Q: What does r2SCAN meta-GGA give for Mo substituting for Ru at the coincidence interface of RuAl(110) with Si-terminated 3C-SiC(111) (one solute atom per 1.64 nm², matched at 13:20 surface cells, rotated by 16.1°, SiC strained by 0.8% and -1.3%) (remark: not checked against measurements; an idealized interface, with no sites tried inside the SiC; the host has moments that may be an artifact)?
A: The surface segregation energy of a substitutional solute from bulk RuAl onto the RuAl fracture surface (< 0 when bound) is -0.93 eV.

Q: What does PBEsol on rescaled r²SCAN geometries give for an isolated [110] nanowire with a diameter of 0.43 nm, made of trimolybdenum silicide (Mo₃Si) (Pm-3n, cubic) (7 atoms/cell, cell formula Mo₅Si₂) (remark: functionals differ widely on its moments)?
A: The N(E_F) (with broadening, E_F within the gap) is 0.0001 states/(eV atom).

Q: What does r2SCAN meta-GGA give for Co migration by the interstitial mechanism in HfO2 (Pca21) (path: the lowest for long-range travel along one line, charge 0) (remark: not checked against measurements)?
A: The E_m is 1.58 eV and the migration volume ΔV_m = ∂E_m/∂P is 4.9 Å³.

Task: estimate the rev-vdW-DF2//r²SCAN+rVV10 result for AlMe2(OiPr) adsorbed on bare β-Ga2O3(010) (coverage 0.73 per nm², reacted: split into AlC4H10O (on Ga and O) and CH3 (on Ga), 1 Al-C bond opened) (remark: not checked against measurements; counts from the monomer, though the vapour can be largely dimers; the surface is metastable, as it has a lower form; other products may be lower).
Answer: reactive adsorption energy from the gas (negative if exothermic) -5.85 eV

Q: What does LAK on r²SCAN geometries give for a Zn atom (with a share of the trapped electrons; neighbours O at 1.98 and 1.99 Å; nearest metal Zn at 2.36 Å; 1.65 Å from the defect) at an O vacancy (charge 0; the missing O was bonded to 1 In and 3 Zn; nearest metals Zn at 1.6 Å, Zn at 2.1 Å, Zn at 2.3 Å, In at 2.6 Å and Zn at 3.3 Å) in indium zinc oxide (amorphous, 1 In per 5 Zn) (remark: such values missed their lab check; a learned potential made the glass)?
A: The ⁶⁷Zn quadrupole coupling constant (C_Q) is 40.2 MHz and the η_Q is 0.69.

Task: estimate the ωB97X-D3(BJ) result for the gas-phase adduct of MoF₅ with SiHCl₃ preceding the silylation step that forms Mo(SiCl₃)F₄ and HF (total electron spin 1/2).
Answer: Mo–F separation for the bond that undergoes scission in the reaction 1.89 Å, Mayer bond order of the reaction's scissile Mo–F bond 0.82, H–Si separation for the bond that undergoes scission in the reaction 1.46 Å, Mayer bond order of the reaction's scissile H–Si bond 0.95, d(Mo–Si) for the bond formed by the reaction 3.72 Å and Mayer bond order of the Mo–Si bond formed in the reaction 0.00

Task: estimate the DD-PBE0 on HSE06 geometries result for a substitutional Sn impurity at the Ga site complexed with a F interstitial defect in hexagonal gallium nitride (charge +1, spin 1/2, about C1 symmetry, nucleus: Ga with 4 N at 1.89 to 1.95 Å, 1.89 Å from the atom with the most spin) (remark: the isotropic part lacks core polarization).
Answer: gallium-69 contact hyperfine constant -102 MHz and axial hyperfine coupling constant b of ⁶⁹Ga (with A∥ = a + 2b) 2.30 MHz

Task: estimate the r²SCAN+rVV10 result for the band of the antisymmetric C-H stretch of CH2 bonded to two C (2 modes per cell) at the reacting site after the step O-H* + SiMe3(NC4H8) → O-SiMe2(NC4H8)* + CH4 on hydroxylated α-cristobalite SiO₂(101) (single silanols, 4.9 OH/nm²) (computational cell 1.6 nm² in area) (remark: such values missed their lab check in r2SCAN+rVV10; the product may have lower forms).
Answer: lowest harmonic frequency in the band 3090 cm-1 and harmonic wave number of the uppermost mode in the band 3108 cm-1